monoclinic RbSbF4 [P2_1/m] by HSE06 -> net magnetization 0.00 μB/atom